DFT results

Q: What does r²SCAN+rVV10 give for the (011) surface plane of BaLaBi2S6 (P21/c) (top layer S, then S and Bi, from the bulk band edges)?
A: The valence band maximum below the vacuum level is 4.50 eV.

Task: estimate the r²SCAN with HSE06 band edges result for In on the S site in ScInS2 (R-3m) (growth conditions most conducive to defect formation) (remark: further charges may be stable).
Answer: formation energy at the VBM for charge state +3 0.76 eV, formation energy at the VBM for charge state +2 1.24 eV, formation energy at the VBM for charge state +1 1.60 eV, formation energy at the VBM for charge state 0 2.11 eV, formation energy at the VBM for charge state -1 2.41 eV and formation energy at the VBM for charge state -2 3.17 eV

Q: What does DFT-HSE06 give for a pair made of substitutional Mg on the Zn site and substitutional F on the O site in InGaZnO4 (P2/m) (ordered alloy)?
A: The net magnetic moment of the defect with charge +1 is 0 μB.

Task: estimate the DFT-r2SCAN result for the (10-1) surface plane of α-LaB3O6 (top layer 2 O, then B, from the bulk band edges).
Answer: EA 1.45 eV

Task: estimate the DFT-HSE06 result for a pair made of substitutional S on the O site and substitutional Li on the Ga site in beta-Ga2O3 (remark: Li_Ga–S_O(+6) may not be converged; shallow levels aren't counted).
Answer: highest charge state in which the defect is stable 6 e

Q: What does r²SCAN with HSE06 band edges give for a Se-site vacancy in Nb2Pd3Se8 (Pbam) (Wyckoff site 4h, x = 0.07, y = 0.38, z = 0.5)?
A: The zero-phonon line for electron capture in charge state +1 is 0.69 eV, the Franck–Condon relaxation energy on electron trapping by the +1 charge state is 0.08 eV, the luminescence peak if a centre of charge +1 captures an electron radiatively is 0.61 eV and the luminescence band width at 300 K for capture of an electron by the defect with charge +1 is 0.15 eV.

Q: What does DFT-r2SCAN give for a random alloy of Mo1.25Ta3.75Si3 (I4/mcm)?
A: The cell volume per atom is 15.4 Å^3/atom.

Q: What does r²SCAN with HSE06 band edges give for substitutional Si on the As site in löllingite (FeAs2) (remark: further charges may be stable)?
A: The transition level ε(+2/-1) measured from the VBM is 0.41 eV and the transition level ε(+2/-1) measured down from the CBM is 0.90 eV.